Calculated properties

With PBEsol, we obtain for the (100) surface of Ni2GeSi (P21) (13.8 Å film) a DOS near E_F (about ±0.2 eV) of 0.393 states/eV per atom. With PBEsol, we obtain for GaAl4AsP4 (I-4, tetragonal) a volume of 20.9 Å³ per atom. Calculations on the (110) facet of CaB6 (calcium boride) (Pm-3m, cubic) (11.7 Å slab) with r2SCAN yield a surface formation energy of 3.14 J/m². Calculations on the (010) surface of PbSnS2 (Amm2) (10.2 Å film) with PBEsol yield an electron affinity of 3.99 eV. With HSE06, we obtain for the (11-20) facet of ordered Ga0.25Al0.75Sb (R3m, rhombohedral) (10.9 Å slab) an electron affinity of 4.13 eV. Calculations on a (110)-oriented slab of Ta (elemental tantalum) (~14 Å thick, outermost Ta replaced by W) with PBEsol yield a mean NN distance of 2.718 angstrom, a distance between the outermost atomic planes of 11.20 angstrom and a distance from a substituted site to the nearest host atom in the film of 2.669 angstrom. With PBE+D3(BJ), we obtain for the (110) facet of Heusler LuCu2In (Fm-3m, cubic) (4.6 Å slab) (remark: doubtful: it includes the strain energy of another functional's geometry) a surface formation energy of 1.64 J/m². Calculations on Mn2SbBi (P-6m2, hexagonal) with PW91 yield a calculated E_g of 0.00 eV. With PBE, we obtain for the (10-10) facet of PtCuSn2 (P-3m1, trigonal) (10.6 Å slab) a calculated E_g of 0.00 eV. With PET-MAD-S 1.6+D3(BJ) (machine-learned potential), we obtain for Ga3Se2S (Cm, monoclinic) a volume of 23.4 Å³ per atom. Calculations on a 2D form of Zn2NCl (R3m, rhombohedral) (2-layer) with PBE+D3(BJ) yield a mean NN distance of 2.056 angstrom, a distance between the outermost atomic planes of 10.01 angstrom and a mean interlayer distance of 6.513 angstrom. Calculations on Si substituting for N in GaAlNAs (Pmm2) (1 in 8) with PBE (remark: doubtful: the average over energy may be far from the value at the Fermi level itself, and can even change the other way) yield a DOS near E_F (about ±0.4 eV) of 0.158 states/eV per atom.